First-principles data

| Formula | Space group | Case | Theory | Remark | WF [eV] | experiment |
|---|---|---|---|---|---|---|
| Rh3CuZn2 | - | film, in (010) orientation,, about 13 Å thick ({110} on the underlying cubic axes) | HSEsol | - | 5.0 | - |
| Ag4ZnIn2(1 0 0) surface | C2/m | 11.9 Å film | HSE12s | - | 3.9 | - |
| AuCu2Zn | - | film, in (100) orientation,, about 8 Å thick | vdW-DF-cx | - | 4.2 | - |
| Pd5Ge | C2/m | (110) surface, 4.4 Å film | SOGGA | - | 5.1 | - |
| hcp calcium metal(0001) surface | - | 16.0 Å film | optB86b-vdW | - | 3.2 | Ca (Fm-3m): work function 2.76 eV (mean of literature values) |
| Mg5Zr4 | - | film, in (101) orientation,, about 8 Å thick ({103} on the underlying tetragonal axes), with In for the outermost Mg | vdW-DF3-opt1 | - | 4.1 | - |
| BaPdIn(0 1 0) surface | C2/m | 9.5 Å film | DFT (PBEsol) | - | 3.2 | - |
| SrIr2Si2(1 0 0) surface | P4/nmm | 4.1 Å film | BLYP | - | 2.8 | - |
| RaCrS2 | - | (001) film, about 9 Å thick (on the ordered crystal's own axes), with Se for the outermost S | DFT (PBEsol) | - | 3.4 | - |
| L21 UNi2In(1 1 0) surface | - | 4.5 Å film | DFT (LDA) | - | 3.4 | - |
| NpCu2Ge2(1 0 0) surface | I4/mmm | 6.0 Å film | DFT (PBEsol) | - | 4.1 | - |
| WMo2O8 | - | sheet | hybrid DFT (HSE06) | doubtful | 5.8 | - |
| SrRuAgP | P4/nmm | (100) surface, 7.9 Å film | DFT (LDA) | - | 4.0 | - |
| TiAu4(1 0 0) surface | I4/m | 12.9 Å film | DFT (LDA) | - | 5.4 | - |
| Ca2Zn2SiGe(11-20) surface | P-6m2 | 6.3 Å film | HSEsol | - | 4.2 | - |
| TaRh3 | - | film, in (0001) orientation,, about 11 Å thick, with Co for the outermost Rh | DFT (r2SCAN) | - | 4.7 | - |
| ScHfAu4 | - | film, in (010) orientation,, about 9 Å thick ({100} on the underlying tetragonal axes), with Pt for the outermost Au | DFT (PBEsol) | - | 4.3 | - |
| Ca6ZnAl(1 0 0) surface | I4/mmm | 13.2 Å film | DFT (PBEsol) | - | 3.0 | - |
| CePd2In(10-10) surface | P63/mmc | 4.0 Å film | mBEEF | - | 3.3 | - |
| MgSc2Au4In | - | film, in (11-20) orientation,, about 12 Å thick ({110} on the underlying cubic axes), with Al for the outermost In | optPBE-vdW | - | 4.1 | - |
| NiAu4Ag | P4/mmm | (110) surface, 8.1 Å film | HSEsol | - | 5.0 | - |
| TiTaMoIr(1 1 0) surface | F-43m | 4.4 Å film | hybrid DFT (HSE06) | - | 4.4 | - |
| Y3NiZn2Al3(10-10) surface | P-62m | 18.0 Å film | HISS | - | 3.0 | - |
| Au6Ag2In(0 1 0) surface | C2/m | 8.3 Å film | hybrid DFT (HSE06) | - | 4.7 | - |